DFT results

a-SiO2 (free OH areal density 1.4 nm⁻²), recoil ejection of O from the surface, O atom 0.64 Å below the topmost atom, with 2 O-Si bonds to the surface, 11.25 eV recoil along the outward surface normal, 1.45 nm² cell, 0 K, single trajectory / r2SCAN molecular dynamics (remark: a learned potential made the glass) / restoring force on the oxygen atom at t = 4.75 fs: 6.34 eV/Å / restoring force on the oxygen atom at t = 10.37 fs: 7.31 eV/Å / restoring force on the oxygen atom at t = 18.17 fs: 4.31 eV/Å / restoring force on the oxygen atom at t = 27.17 fs: 1.54 eV/Å / restoring force on the oxygen atom at t = 40.67 fs: 0.77 eV/Å / restoring force on the oxygen atom at t = 57.17 fs: 0.34 eV/Å
fluorinated α-Al2O3(0001), with 15.3 bridging F per nm², recoil ejection of O from the surface, O atom 2.07 Å below the topmost atom, with 4 O-Al bonds to the surface, 23.24 eV recoil along the outward surface normal, 1.37 nm² cell, 0 K, single trajectory / r2SCAN molecular dynamics / restoring force on the oxygen atom at t = 3.28 fs: 10.24 eV/Å / restoring force on the oxygen atom at t = 6.98 fs: 15.91 eV/Å / restoring force on the oxygen atom at t = 11.73 fs: 12.56 eV/Å / restoring force on the oxygen atom at t = 19.69 fs: 2.66 eV/Å / restoring force on the oxygen atom at t = 29.88 fs: 1.47 eV/Å / restoring force on the oxygen atom at t = 43.42 fs: 0.39 eV/Å
initially bare TiN(100), then modified (N replaced by O: 8.4 per nm²), recoil ejection of O from the surface, kick along the outward normal to the O atom, which has 5 O-Ti bonds to the surface and lies 0.18 Å below the highest atom, 0.71 nm² cell at 0 K, one trajectory after a recoil of 9.712 eV / r2SCAN molecular dynamics / restoring force on the oxygen atom at t = 49.93 fs: 0.66 eV/Å / restoring force on the oxygen atom at t = 60.57 fs: 0.25 eV/Å
bare anatase TiO2(101), recoil ejection of O from the surface, kick along the outward normal to the O atom, which has 3 O-Ti bonds to the surface and lies 0.64 Å below the highest atom, 1.16 nm² cell at 0 K, one trajectory after a recoil of 10.32 eV / r2SCAN molecular dynamics / restoring force on the oxygen atom at t = 4.89 fs: 3.44 eV/Å / restoring force on the oxygen atom at t = 10.25 fs: 5.60 eV/Å / restoring force on the oxygen atom at t = 15.62 fs: 5.50 eV/Å / restoring force on the oxygen atom at t = 23.82 fs: 2.25 eV/Å / restoring force on the oxygen atom at t = 33.96 fs: 1.57 eV/Å / restoring force on the oxygen atom at t = 44.33 fs: 0.92 eV/Å
rearranged form of bare β-Ga2O3(010), recoil ejection of O from the surface, single trajectory, topmost O bonded to 2 Ga atoms of the slab and given 8.276 eV of kinetic energy along the outward normal, 1.37 nm² supercell, T = 0 K / r2SCAN molecular dynamics / restoring force on the oxygen atom at t = 5.54 fs: 4.14 eV/Å / restoring force on the oxygen atom at t = 11.92 fs: 4.66 eV/Å / restoring force on the oxygen atom at t = 19.72 fs: 2.04 eV/Å / restoring force on the oxygen atom at t = 28.7 fs: 1.76 eV/Å / restoring force on the oxygen atom at t = 40.56 fs: 1.27 eV/Å / restoring force on the oxygen atom at t = 53.91 fs: 0.80 eV/Å